{"compound": "polar orthorhombic (Pca21) ZrO2 with Ca on 3.12% of the cation sites and compensating vacancies on 1.56% of the O sites", "system": "clamped to the polar phase's (111) plane at +3% biaxial strain, in its own lowest orientation, one quasi-random Zr31CaO63 cell", "method": "r2SCAN+rVV10", "remark": "not checked against measurements", "calculated band gap (counting any defect levels) [eV]": 4.0}